Simulation summary

[DFT-PBEsol] (100) tetragonal Sr2CuO2ClI surface in I4mm, slab thickness = 9.9 Å: density of states N(E) averaged over approximately EF ± 0.2 eV = 0.356 states/eV per atom
[WC] (110) cubic Nb2VMo surface in F-43m, slab thickness = 6.7 Å: work function = 4.26 eV
[DFT-PBEsol] tetragonal Cs2TaCl4I2 in I4/mmm: formation energy = -1.53 eV per atom
[DFT-r2SCAN] orthorhombic CoRu2PtNi3 in Imm2: net spin moment = 0.77 Bohr magnetons per atom
[DFT-r2SCAN] Ba2Ga3Sn5 in P-4m2, neutral Ba vacancy, 30-atom cell: density of states N(E) averaged over approximately EF ± 0.4 eV = 0.385 states/eV per atom
[HISS] (001) orthorhombic SnO2 surface in Pnma, slab thickness = 16.9 Å: electron affinity = 5.99 eV [experiment: SnO2 (P42/mnm): electron affinity 4.5 eV]
[DFT-r2SCAN] Zr3TiCo2Ni2Ge4 in Pm: density of states N(E) averaged over approximately EF ± 0.4 eV = 0.634 states/eV per atom, energy relative to the composition-weighted average of Zr2CoNiGe2 and Ti2CoNiGe2 in their Pmc21 forms = 6.734 meV per atom
[SevenNet-l3i5 (machine-learned potential)] HgZnSe2 in P3m1, Cd substituting for Zn (site 4 of 4), 1 in 12: energy of substitution = 0.07 eV
[DFT-r2SCAN] (100) orthorhombic Zn5S3Se2 surface in Imm2, slab thickness = 5.8 Å: electron affinity = 3.43 eV
[DFT-HSE06] Cs2UI4Br2 in I4/mmm: net spin moment = 0.22 Bohr magnetons per atom
[HSE12s] hexagonal NbB2, Br_B, x_Br = 25%: density of states N(E) averaged over approximately EF ± 0.4 eV = 0.399 states/eV per atom
[optPBE-vdW] triclinic AgCu3In in P-1, Cu_In×, 30-atom supercell, referenced to the pure elements (remark: doubtful: it includes the strain energy of another functional's geometry): formation energy = -0.31 eV